Simulation summary

Task: estimate the PBEsol result for BaIr<sub>2</sub>Cu in R3m.
Answer: density of states within about 0.2 eV of the Fermi level 1.046 states/eV per atom, mean Fermi velocity 2.494 10⁵ m/s, shear modulus (Hill average) 39.01 GPa, Young's modulus (Hill average) 103.5 GPa, elastic constant C11 274.6 GPa and elastic constant C12 109.6 GPa

Q: What does PBEsol give for CaNi<sub>2</sub>Cd in R-3m?
A: The density of states within about 0.2 eV of the Fermi level is 0.530 states/eV per atom, the mean Fermi velocity is 4.977 10⁵ m/s, the shear modulus (Hill average) is 26.94 GPa, the Young's modulus (Hill average) is 70.65 GPa, the elastic constant C11 is 156.9 GPa and the elastic constant C12 is 88.96 GPa.

Q: What does r2SCAN-L give for InGa<sub>3</sub>P<sub>2</sub>Sb<sub>2</sub> in Pm (under uniaxial strain of -1.5% in the [100] direction)?
A: The density of states within about 0.2 eV of the Fermi level is 0.032 states/eV per atom.

Q: What does PBEsol give for InBSb<sub>2</sub> in P-4m2 (under uniaxial strain of +1.6% in the [001] direction)?
A: The density of states within about 0.2 eV of the Fermi level is 0.154 states/eV per atom, the mean Fermi velocity is 4.628 10⁵ m/s, the Drude plasma energy (mean over directions) is 1.764 eV, the Drude plasma energy (in the basal plane) is 1.791 eV, the Drude plasma energy (along c) is 1.708 eV and the resistivity times mean free path, ρλ (mean over directions) is 81.29 10⁻¹⁶ Ω m².

Task: estimate the revTPSS result for Pt3Sn in P63/mmc.
Answer: density of states within about 0.2 eV of the Fermi level 0.547 states/eV per atom

Q: What does r2SCAN+D3(BJ) give for 1T-TaSe2 in P-3m1?
A: The density of states within about 0.2 eV of the Fermi level is 0.511 states/eV per atom and the mean Fermi velocity is 5.288 10⁵ m/s.

Q: What does PBEsol give for AgLuZn in P-62m (remark: doubtful)?
A: The density of states within about 0.2 eV of the Fermi level is 0.591 states/eV per atom.

Task: estimate the r2SCAN result for TaVCN in Imm2.
Answer: density of states within about 0.2 eV of the Fermi level 0.705 states/eV per atom, mean Fermi velocity 2.450 10⁵ m/s, Drude plasma energy (mean over directions) 3.852 eV and resistivity times mean free path, ρλ (mean over directions) 9.883 10⁻¹⁶ Ω m²

Task: estimate the r2SCAN+SOC result for Mo<sub>3</sub>TiC<sub>2</sub>Ge<sub>2</sub> in P3m1 (remark: doubtful).
Answer: density of states within about 0.2 eV of the Fermi level 0.420 states/eV per atom

Q: What does rSCAN give for SnSi3 in Pmma (-2% uniaxial strain along [001])?
A: The density of states within about 0.2 eV of the Fermi level is 0.092 states/eV per atom.

Task: estimate the LDA result for Co3In2Ge in Cmmm.
Answer: density of states within about 0.2 eV of the Fermi level 0.690 states/eV per atom

Q: What does LDA give for TiPtCu in P-6m2?
A: The density of states within about 0.2 eV of the Fermi level is 0.988 states/eV per atom and the mean Fermi velocity is 3.995 10⁵ m/s.

Task: estimate the LDA result for Zr<sub>5</sub>TaIr<sub>2</sub> in P-4m2.
Answer: density of states within about 0.2 eV of the Fermi level 1.121 states/eV per atom

Q: What does PBEsol give for WTi<sub>5</sub> in R32?
A: The density of states within about 0.2 eV of the Fermi level is 1.292 states/eV per atom, the elastic constant C11 is 140.9 GPa, the elastic constant C12 is 147.3 GPa, the elastic constant C13 is 121.0 GPa, the elastic constant C33 is 219.5 GPa and the elastic constant C44 is 24.84 GPa.

Q: What does optB86b-vdW give for InSbO<sub>2</sub> in R-3m?
A: The density of states within about 0.2 eV of the Fermi level is 0.160 states/eV per atom and the mean Fermi velocity is 11.92 10⁵ m/s.

Task: estimate the r2SCAN result for Ru<sub>2</sub>Si in P-62m (in the Pd<sub>2</sub>Si lattice).
Answer: density of states within about 0.2 eV of the Fermi level 0.759 states/eV per atom, spin polarisation near the Fermi level -31.00 % and largest spin moment on one atom 0.800 μB

Task: estimate the r2SCAN+rVV10 result for Hf<sub>4</sub>AsSnN<sub>2</sub> in P-6m2.
Answer: density of states within about 0.2 eV of the Fermi level 0.274 states/eV per atom

Q: What does LDA give for HfPt2 in Cmcm?
A: The density of states within about 0.2 eV of the Fermi level is 0.607 states/eV per atom.

Q: What does HISS give for IrAl5 in Pmmm (+2.4% biaxial strain in the (010) plane)?
A: The density of states within about 0.2 eV of the Fermi level is 0.298 states/eV per atom, the energy relative to the unstrained cell is 11.11 meV/atom and the mean in-plane stress, positive in tension is 5.050 GPa.

Task: estimate the HISS result for V<sub>2</sub>Fe in P-3m1 (at 2.5 gigapascals).
Answer: density of states within about 0.2 eV of the Fermi level 0.221 states/eV per atom

Q: What does r2SCAN give for LaIrAl<sub>3</sub> in I4mm?
A: The density of states within about 0.2 eV of the Fermi level is 0.572 states/eV per atom, the shear modulus (Hill average) is 40.10 GPa, the Young's modulus (Hill average) is 105.8 GPa, the elastic constant C11 is 147.2 GPa, the elastic constant C12 is 53.68 GPa and the elastic constant C13 is 77.98 GPa.

Q: What does TPSS give for AgMnO<sub>2</sub> in C2/m (-1% (100) biaxial strain) (remark: not the ground state)?
A: The density of states within about 0.2 eV of the Fermi level is 0.049 states/eV per atom, the spin polarisation near the Fermi level is 66.10 % and the largest spin moment on one atom is 3.592 μB.

Task: estimate the PBEsol+SOC result for MgLu<sub>2</sub>Ag in Fm-3m.
Answer: density of states within about 0.2 eV of the Fermi level 0.863 states/eV per atom and mean Fermi velocity 3.559 10⁵ m/s

Q: What does HSE06 give for Hf3ZrC in Pm-3m?
A: The density of states within about 0.2 eV of the Fermi level is 1.269 states/eV per atom.